DFT results

Calculations on Pb9Si7 [Cm] (keeping the Sn9Si7 lattice) with r2SCAN meta-GGA yield an avg. NN distance r_NN of 2.729 Å and an average Pb-site bond length (4 nearest neighbors) of 2.942 Å. With rev-vdW-DF2, we obtain for Hf3N2O3 [Cmcm] (+2.25% [001] uniaxial strain, lateral dimensions fixed) an electron effective mass m* of 0.92 m_0.